DFT results

Formula  Symmetry  System  Method  Theoretical band gap [eV]
orthorhombic SnHfS3  Pnma  (010) surface, 3.7 Å film  DFT-LDA  1.92